triclinic ordered Zr0.5Ti0.5Se3 (space group P-1) | HISS | computed direct band gap: 1.376 eV
monoclinic C2Cl6Zn (space group P21/c), at p = 2 GPa | DSH | computed direct band gap: 6.410 eV
orthorhombic ordered Ga0.25Al0.75P0.5Sb0.5 (space group Amm2) | HSE06 | computed direct band gap: 1.132 eV
trigonal GaO3Si (space group P-31m), +0.75% [1-100]/[0001] shear strain | HSE12 | computed direct band gap: 5.870 eV